According to rev-vdW-DF2 on r2SCAN+rVV10 geometries, one H2O molecule in amorphous MgAl2O4 (at one cell's bottleneck, centred 1.65 Å from the nearest atom of the undisturbed glass, closest contact H to O 1.27 Å) (remark: not checked against measurements; a learned potential made the glass; bonds of the glass change; for the intact gas, which may also react with the glass; the gas reacts beyond the saddle) has a permeation energy barrier ΔE$_{perm}$ (top of the easiest pathway through the glass, with the free gas as zero) of 2.31 eV and an activation energy for diffusion, from the most stable site to the top of the easiest path through the glass of 2.60 eV.

According to PBE0-D3(BJ) on r2SCAN+rVV10 geometries, one Kr atom in amorphous phase of TiSi$_2$O$_6$ (at one cell's bottleneck, in a ring of 4 Ti, 4 Si and 8 O atoms, centred 1.81 Å from the nearest atom of the undisturbed glass, closest contact Kr to O 2.78 Å) (remark: not checked against measurements; a learned potential made the glass; bonds of the glass change) has a permeation energy barrier ΔE$_{perm}$ (top of the easiest pathway through the glass, with the free gas as zero) of 2.03 eV and an activation energy for diffusion, from the most stable site to the top of the easiest path through the glass of 2.34 eV.

At the r2SCAN+rVV10 level, one Kr atom in amorphous phase of Al$_2$SiO$_5$ (at one cell's bottleneck, in a ring of 4 Al, 2 Si and 6 O atoms, centred 1.37 Å from the nearest atom of the undisturbed glass, closest contact Kr to Al 2.60 Å) (remark: not checked against measurements; a learned potential made the glass; bonds of the glass change) shows a permeation energy barrier ΔE$_{perm}$ (top of the easiest pathway through the glass, with the free gas as zero) of 4.61 eV, an activation energy for diffusion, from the most stable site to the top of the easiest path through the glass of 4.25 eV and a ZPE correction to the permeation barrier of 0.02 eV.

At the PBE0-D3(BJ) on r2SCAN+rVV10 geometries level, one triplet O2 molecule in amorphous phase of ZrO$_2$ (at one cell's bottleneck, in a ring of 5 Zr and 5 O atoms, centred 1.09 Å from the nearest atom of the undisturbed glass, closest contact O to O 2.15 Å) (remark: not checked against measurements; a learned potential made the glass; bonds of the glass change; the search can miss sites where the gas takes an electron or reacts; for the intact gas, which may also react with the glass; the gas is partly an ion, which semilocal DFT favours; some of the gas's spin passes to the glass; one of the path's saddles is unconfirmed, so the barrier may be too low; a lower path may be missing) shows a permeation energy barrier ΔE$_{perm}$ (top of the easiest pathway through the glass, with the free gas as zero) of 5.29 eV and an activation energy for diffusion, from the most stable site to the top of the easiest path through the glass of 4.36 eV.

According to PBE0-D3(BJ) on r2SCAN+rVV10 geometries, one triplet O2 molecule in amorphous phase of GeO$_2$ (at one cell's bottleneck, in a ring of 8 Ge and 8 O atoms, centred 2.1 Å from the nearest atom of the undisturbed glass, closest contact O to O 2.54 Å) (remark: not checked against measurements; a learned potential made the glass; the search can miss sites where the gas takes an electron or reacts) has a permeation energy barrier ΔE$_{perm}$ (top of the easiest pathway through the glass, with the free gas as zero) of 0.62 eV and an activation energy for diffusion, from the most stable site to the top of the easiest path through the glass of 0.82 eV.

According to PBE0-D3(BJ) on r2SCAN+rVV10 geometries, one H2O molecule in amorphous phase of As$_2$Se$_3$ (at the migration bottleneck of one glass model, centred 2.18 Å from the nearest atom before gas insertion, tightest contact 2.28 Å from guest H to host Se) (remark: not checked against measurements; a learned potential made the glass) has a permeation energy barrier ΔE$_{perm}$ (top of the easiest pathway through the glass, with the free gas as zero) of -0.08 eV and an activation energy for diffusion, from the most stable site to the top of the easiest path through the glass of 0.50 eV.